Simulation summary

Formula, Space group, Functional, Bulk modulus K [GPa]
ordered Zr3Ge0.5Si0.5, "Amm2, #38", DFT (r2SCAN), 111